Simulation summary

## rhombohedral Hf4TiC5 in R-3m, boron atom occupying a carbon lattice site (site 3 of 3), 20% B
r2SCAN meta-GGA results
unit cell dimension a: 3.257 Å
lattice constant c: 40.21 Å
average of the 6 shortest interatomic distances from the doping site: 2.360 Å
relative variation of the volume per atom: 2.300 %

## tetragonal BaSrGe2O6 in P4/mmm
DFT (PBEsol) results
unit cell dimension a: 3.869 Å
lattice constant c: 7.726 Å

## trigonal MgYAg in P31m
r2SCAN meta-GGA results
unit cell dimension a: 7.611 Å
lattice constant c: 4.211 Å

## orthorhombic OsPAs in Pmn21, sulfur atom occupying an arsenic lattice site, 1 in 8
DFT (PBE) results
unit cell dimension a: 3.008 Å
b-axis lattice constant: 5.292 Å
lattice constant c: 6.057 Å
average of the 4 shortest interatomic distances from the doping site: 2.426 Å
relative variation of the volume per atom: -0.463 %

## trigonal In2GaTe3 in P-3m1, iodine atom occupying a tellurium lattice site (next to 6 In), 1 in 12
r2SCAN meta-GGA results
unit cell dimension a: 4.362 Å
lattice constant c: 10.70 Å
average of the 6 shortest interatomic distances from the doping site: 3.275 Å
relative variation of the volume per atom: 2.414 %

## monoclinic InAl3P3As in Cm
DFT (PBEsol) results
unit cell dimension a: 6.885 Å
b-axis lattice constant: 3.976 Å
lattice constant c: 13.20 Å
ρ: 3.394 g/cm^3
mean nearest-neighbor separation: 2.400 Å
average distance d_avg from In to the 4 nearest atoms: 2.503 Å

## cubic Hf4C3N in Pm-3m, niobium atom occupying a hafnium lattice site (next to 6 C), 1 in 16
r2SCAN meta-GGA results
unit cell dimension a: 4.592 Å
average of the 6 shortest interatomic distances from the doping site: 2.273 Å
relative variation of the volume per atom: -0.713 %

## tetragonal Na4Ag4SeSTe2 in I4mm, zinc atom occupying a silver lattice site, 1 in 8
DFT (PBEsol) results
unit cell dimension a: 6.179 Å
lattice constant c: 14.51 Å
average of the 10 shortest interatomic distances from the doping site: 3.004 Å
relative variation of the volume per atom: 2.392 %

## orthorhombic YVAs4 in Pmn21
DFT-LDA results
unit cell dimension a: 3.536 Å
b-axis lattice constant: 7.074 Å
lattice constant c: 8.560 Å
ρ: 6.817 g/cm^3
mean nearest-neighbor separation: 2.606 Å
shortest interatomic distance: 2.521 Å

## zinc-blende AlP in F-43m
r2SCAN meta-GGA results
unit cell dimension a: 5.481 Å
ρ: 2.338 g/cm^3
mean nearest-neighbor separation: 2.373 Å
average distance d_avg from P to the 4 nearest atoms: 2.373 Å
measured: a = 5.451 Å (cubic), density 2.4 g/cm³ (cubic, 300 K)

## WMoSe3Te in P3m1, As substituting for Te (next to 3 Mo), 1 in 6
PBE+D3(BJ) results
unit cell dimension a: 3.315 Å
lattice constant c: 25.83 Å
average of the 3 shortest interatomic distances from the doping site: 2.577 Å
relative variation of the volume per atom: -1.274 %

## monoclinic Pt3S2Se4 in C2/m
DFT (PBEsol) results
unit cell dimension a: 11.60 Å
b-axis lattice constant: 3.694 Å
lattice constant c: 8.037 Å

## hexagonal Ta3NbC4 in P-6m2
r2SCAN meta-GGA results
unit cell dimension a: 3.706 Å
lattice constant c: 8.815 Å

## cubic Ge3N4 in I-43d, oxygen atom occupying a nitrogen lattice site, 1 in 16
DFT (PBE) results
unit cell dimension a: 6.924 Å
average of the 3 shortest interatomic distances from the doping site: 1.955 Å
relative variation of the volume per atom: 2.025 %

## orthorhombic YScIn2N4 in Pmm2
DFT (PBE) results
unit cell dimension a: 3.351 Å
b-axis lattice constant: 4.744 Å
lattice constant c: 6.576 Å
ρ: 6.665 g/cm^3
mean nearest-neighbor separation: 2.316 Å
average distance d_avg from In to the 6 nearest atoms: 2.369 Å

## orthorhombic AgTlSe in Pnma, chlorine atom occupying a selenium lattice site, 1 in 8
DFT (PBE) results
unit cell dimension a: 8.412 Å
b-axis lattice constant: 4.727 Å
lattice constant c: 7.784 Å
average of the 3 shortest interatomic distances from the doping site: 3.058 Å
relative variation of the volume per atom: 1.577 %